Calculated properties

amorphous 5:1:3 indium-gallium-zinc oxide, In atom (neighbours O at 2.20, 2.23, 2.23, 2.25, 2.30 and 2.44 Å; H at 1.88 Å; nearest metal Zn at 3.08 Å; 1.88 Å from the defect) at interstitial H (charge -1; as H on metal; nearest metals In at 1.9 Å, In at 1.9 Å, In at 2.5 Å, In at 2.8 Å and Zn at 3.3 Å) by r²SCAN (remark: such values missed their lab check, which had only other elements; a learned potential made the glass; usually not the lowest form at this charge) → quadrupole coupling C_Q of ¹¹⁵In -157 MHz, field-gradient asymmetry η 0.44
amorphous InGaZnO4, In atom (bonded to 5 O; 3.80 Å from the defect) at interstitial H (charge -1; as H on metal; nearest metals Zn at 1.7 Å, Ga at 1.7 Å, Ga at 3.1 Å, In at 3.4 Å and In at 3.4 Å) by HSE06 on r2SCAN geometries (remark: such values missed their lab check, which had only other elements; a learned potential made the glass; usually not the lowest form at this charge; includes a lasting rearrangement of the glass) → quadrupole coupling C_Q of ¹¹⁵In -164 MHz
amorphous 3:1:2 indium-gallium-zinc oxide, In atom (bonded to 5 O at 2.11 to 2.21 Å), defect-free quenched configuration #5 by r²SCAN (remark: such values missed their lab check, which had only other elements; a learned potential made the glass) → quadrupole coupling C_Q of ¹¹⁵In 150 MHz, field-gradient asymmetry η 0.84
amorphous In-Ga-Zn oxide (In:Ga:Zn = 10:1:1), In atom (with a share of the trapped electrons; neighbours O at 2.09, 2.10 and 2.17 Å; nearest metal In at 3.01 Å; 1.44 Å from the defect) at an O vacancy (charge 0; the missing O was bonded to 3 In; nearest metals In at 1.4 Å, In at 2.1 Å, In at 2.2 Å, In at 3.2 Å and In at 3.6 Å) by r²SCAN (remark: such values missed their lab check, which had only other elements; a learned potential made the glass) → quadrupole coupling C_Q of ¹¹⁵In -212 MHz, field-gradient asymmetry η 0.20
amorphous 2:1:1 indium-gallium-zinc oxide, In atom (bonded to 5 O and 1 H; to 5 O without the defect; 1.82 Å from the defect) at an O vacancy holding one H (charge +1; as H on metal; the missing O was bonded to 1 In, 1 Ga and 2 Zn; nearest metals In at 1.9 Å, Zn at 2.0 Å, Zn at 2.1 Å, Ga at 2.2 Å and Ga at 3.6 Å) by LAK on r2SCAN geometries (remark: such values missed their lab check, which had only other elements; a learned potential made the glass) → quadrupole coupling C_Q of ¹¹⁵In -299 MHz
amorphous 2:2:1 indium-gallium-zinc oxide, In atom (bonded to 6 O; to 5 O without the defect; 3.57 Å from the defect) at interstitial H (charge -1; as H on metal; nearest metals In at 1.8 Å, In at 2.1 Å, Ga at 3.3 Å, Zn at 3.4 Å and In at 3.6 Å) by LAK on r2SCAN geometries (remark: such values missed their lab check, which had only other elements; a learned potential made the glass; usually not the lowest form at this charge) → quadrupole coupling C_Q of ¹¹⁵In -308 MHz
am-In₂O₃, In atom (bonded to 4 O and 1 H; to 5 O without the defect; 1.86 Å from the defect) at interstitial H (charge -1; as H on metal; nearest metals In at 1.8 Å, In at 1.9 Å, In at 2.8 Å, In at 2.9 Å and In at 3.5 Å) by r²SCAN (remark: such values missed their lab check, which had only other elements; a learned potential made the glass; usually not the lowest form at this charge) → quadrupole coupling C_Q of ¹¹⁵In -202 MHz, field-gradient asymmetry η 0.71
amorphous In-Ga-O with In:Ga = 1:5, In atom (bonded to 6 O; 3.87 Å from the defect) at an O vacancy holding one H (charge +1; as H on metal; the missing O was bonded to 1 In and 3 Ga; nearest metals Ga at 2.0 Å, In at 2.3 Å, Ga at 2.4 Å, Ga at 2.9 Å and In at 3.6 Å) by HSE06 on r2SCAN geometries (remark: such values missed their lab check, which had only other elements; a learned potential made the glass) → quadrupole coupling C_Q of ¹¹⁵In -189 MHz